Simulation summary

1. Mo3Se7TeV (Cm, monoclinic), ultrathin sheet, 1 layer: PET-OMat-S (machine-learned potential) (remark: doubtful: it includes the strain energy of another functional's geometry) formation energy from the elements -0.64 eV atom⁻¹
2. AsS5Sc6 (C2/m, monoclinic): GGA-PBEsol bulk modulus 106 GPa
3. intermetallic CaMg3 (P63/mmc, hexagonal), (10-11) surface, 11.8 Å film: HSE (remark: doubtful: it includes the strain energy of another functional's geometry) surface formation energy 0.67 J/m2
4. Pt2Ni3CuAl6 (Amm2), Fe substituting for Pt (next to 8 Al, 1 Cu, 1 Ni and 4 Pt), 1 in 4: GGA-PBEsol density of states within about 0.4 eV of the Fermi energy 0.355 states/eV per atom, spin polarisation in the vicinity of the Fermi level 5.42 %, net spin magnetisation per cell 0.797 μ_B, highest spin magnetic moment among all atomic sites 0.878 μ_B
5. NbS2Te2W, ultrathin sheet: r²SCAN a 3.424 Å, b-axis lattice constant 5.926 Å, vertical distance between the top and bottom atoms 3.937 Å
6. titanium silicide TiSi2 (P3212, trigonal), Zr-on-Ti substitution, 1 in 9: HSE density of states within about 0.4 eV of the Fermi energy 0.317 states/eV per atom
7. zirconium carbide Zr3C (R-3m, rhombohedral): PET-MAD-S 1.6 (machine-learned potential) single-crystal elastic constant C44 47.21 GPa, Hill-averaged Poisson ratio 0.243
8. yttrium scandium gallium oxide YScGa2O6 (P-3, trigonal): HSE calculated band gap Eg 4.68 eV
9. intermetallic Ca2PdAu (P21/m, monoclinic): r2SCAN+SOC (remark: doubtful: it includes the strain energy of another functional's geometry) formation energy from the elements -0.79 eV atom⁻¹
10. Ba2Pd4ZnIn3 (C222), neutral Pd vacancy (site 2 of 3), 30-atom cell, from the pure elements: GGA-PBEsol formation enthalpy 0.91 eV
11. CdO (P63/m), (0001) surface, 7.4 Å film: vdW-DF2 calculated smallest valence-to-conduction band gap at the same k-point 0.996 eV; vs experiment: bulk CdO (cubic, Fm-3m): smallest direct gap 2.27 eV
12. Mg2N4SiSn (P2221, orthorhombic): PET-MAD-S 1.6+D3(BJ) (machine-learned potential) formation energy from the elements -0.96 eV atom⁻¹
13. intermetallic Ru4Rh (P-3m1, trigonal), (10-11) surface, 9.3 Å film: HSE electron work function 4.68 eV
14. HfP2Sb2Zr3 (P3m1, trigonal): GGA-PBEsol a 3.784 Å, lattice constant c 13.20 Å, D_calc 7.687 g/cm3, mean NN distance 2.656 Å, shortest interatomic contact 2.554 Å
15. potassium lithium manganese chloride KLiMnCl6 (P312, trigonal): HSE magnetic moment 0.33 μ_B/atom
16. Ge3In2N8Zn3 (Cmm2, orthorhombic), O-on-N substitution (next to 1 In and 3 Zn), 1 in 16: GGA-PBEsol density of states within about 0.4 eV of the Fermi energy 0.092 states/eV per atom